First-principles data

| Crystal | System | Functional | Remark | Removal energy (at the easiest site found, with any ligands taken from the surface) [eV] |
|---|---|---|---|---|
| fluorinated alpha-Al2O3(0001) with 15.3 bridging F/nm², following adsorption of 5.8 HF/nm² | removal of one surface atom as H2O(g), 1.37 nm² supercell | rev-vdW-DF2//r2SCAN+rVV10 | not checked against measurements; a rebuilt layer, which a real surface needn't reach; an upper bound | 1.69 |